Simulation summary

At the r²SCAN level, Mn2Pt2Si (I4/mmm) shows a calculated E_gap of 0.00 eV. According to Boltzmann equation in r2SCAN, with Zn's mass set to 24.3, lithium zinc vanadate (Cmcm) (temperature: 300, mass of: Zn, mass: 24.3) has an orientation-averaged phonon thermal conductivity at room temperature from the Boltzmann transport equation using r²SCAN and a modified mass for one element of 5.11 W/m-K, a phonon thermal conductivity κph in the highest-κ direction at room temperature, from the Boltzmann equation with r2SCAN and a modified mass for one element of 5.26 W/m-K, a minimum over directions of the lattice thermal conductivity κl at room temperature from r2SCAN Boltzmann transport with mass substitution on one element of 4.93 W/m-K, a κL,max/κL,min at room temperature (r²SCAN, BTE, mass of one element modified) of 1.07, a κ_lat (avg., isotopically pure, 300 K, r2SCAN-BTE, mass of one element modified) of 5.13 W/m-K and an average phonon linewidth-to-frequency ratio at room temperature from the r2SCAN Boltzmann transport equation with the mass of one element modified of 5.0 %. According to GGA-PBEsol, CsCaAuHg3 (P3m1) has a phonon-limited resistivity along the most conductive direction at room temperature of 30.43 μΩ-cm, an electrical resistivity anisotropy ratio (max/min) of 5.04, a ρph(77 K) from Ziman's resistivity formula of 9.80 μΩ-cm, a temperature coefficient of the phonon-limited resistivity at room temperature of 0.34 % per K, a Drude transport lifetime τtr at room temperature of 7.7 fs and a DFT-PBEsol intraband plasma frequency of 3.92 eV. According to the Bethe-Salpeter equation (on r2SCAN's bands), Rb2K2H3(OH) (Fmm2) has a Bethe-Salpeter binding energy Eb of the first singlet exciton of 1.134 eV, an energy of the first bright exciton relative to the lowest singlet exciton of 0.000 meV, a first bright exciton's total oscillator strength of 2.14 per nm³, a first bright exciton's oscillator strength in its most strongly absorbed polarisation of 6.4 per nm³ and a singlet–triplet energy gap ΔEST of 593.2 meV. According to r2SCAN+rVV10, Zn2AlPS2 (P3m1) has a mean atomic volume of 19.7 Å³/atom. According to GGA-PBEsol, C15 TaV2 (Fd-3m) has a ΔHf of -0.11 eV atom⁻¹. At the r²SCAN level, Li2Sr3Hf8N12 (R-3m) (wavelength: 633, thickness: 10) shows an a* of 22, a CIE b* of -10, a CIELAB chroma of 24, a flat-surface absorptance averaged over the solar spectrum of 50 %, a luminous transmittance in daylight (10 nm film) of 85 % and a width of the hyperbolic energy window of 0.00 eV. At the r²SCAN level, Na2ThF6 (Immm) shows a mean atomic volume of 14.3 Å³/atom. At the r²SCAN level, K3PtH6 (I4/mmm) shows a mean atomic volume of 15.6 Å³/atom. At the r²SCAN level, MgPtSn (F-43m) (species: O2) shows a −ΔE_rxn for O2 uptake of 9.93 eV per molecule and a first-step gravimetric O2 capacity of 4.7 %. At the the Bethe-Salpeter equation (on r2SCAN's bands) level, ordered BaGe0.5Si0.5O3 (Cm) shows a Bethe-Salpeter binding energy Eb of the first singlet exciton of 0.715 eV, an energy of the first bright exciton relative to the lowest singlet exciton of 0.000 meV, a first bright exciton's total oscillator strength of 0.46 per nm³ and a singlet–triplet energy gap ΔEST of 170.3 meV. At the HSE level, Cs5AcTe8 (I-4) shows a calculated min. direct gap of 1.63 eV. According to r²SCAN, ScVB4 (Cmmm) has a ΔHf of -0.80 eV atom⁻¹. According to r²SCAN, Pr3Nb2N6 (I4/mmm) has a mean atomic volume of 14.9 Å³/atom. At the GGA-PBEsol level, CoPtP (P4/nmm) shows an electron-phonon resistivity at 300 K of 24.5 μΩ-cm. According to r²SCAN, HgSi2O4 (Imma) has a ρ_calc of 4.68 g/cm³, an energy relative to competing phases of 47 meV per atom and an atomisation energy per atom of 5.57 eV atom⁻¹.